First-principles data

monoclinic Sr₂SnO₄ in P2₁/c by DFT-PBEsol → electron effective mass 0.38 electron masses
monoclinic TlAuCdS₂ in P2/c by HLE17 → electron effective mass 0.56 electron masses
orthorhombic SrCa₂WN₄ in Pmn2₁ by vdW-DF2 → electron effective mass 1.01 electron masses
r-BN in R3m, +4.5% shear strain between [1-100] and [11-20] by DFT (LDA) → electron effective mass 0.49 electron masses
CS2 in P42/mnm, +0.75% biaxial strain in the (001) plane by r²SCAN+D3(BJ) (remark: doubtful) → electron effective mass 1.49 electron masses
InAl5As3P3 in P3m1, -2.25% uniaxial strain along [11-20], other dimensions held by DFT (r2SCAN) (remark: doubtful) → electron effective mass 0.33 electron masses
trigonal BaFeSeO₆ in P312 by mBEEF → electron effective mass 3.30 electron masses
monoclinic WSSe in Pm, uniaxially strained by +1.5% along [001] by r²SCAN+D3(BJ) → electron effective mass 0.49 electron masses